Calculated properties

| formula | theory | remark | platinum-fluorine distance in the activated complex (bond being broken) [Å] | forming F-Si bond distance at the TS [Å] | imaginary frequency of the transition state (magnitude, rigid slab) [1/cm] | transition-state net Bader charge of the adsorbate [e] | ZPVE correction to the forward barrier height [eV] |
|---|---|---|---|---|---|---|---|
| Pt(111) surface reaction step PtF₆(s) + Si(CH₃)₃(s) → PtF₅(s) + SiF(CH₃)₃(s), with (s) denoting an adsorbed surface species | rev-vdW-DF2 | the saddle is only one stage's, and another may be higher; DFT didn't follow the whole path | 2.10 | 2.15 | 175 | -0.70 | -0.01 |